Computed values

DFT-PBEsol predicts that a nanosheet of In2GaTe3 (at the lattice parameters of In2GaSe3) has an E_vac − E_CBM of 3.77 eV.
DFT-PBEsol predicts that a nanosheet of ZrPtS4 has an E_vac − E_CBM of 5.31 eV.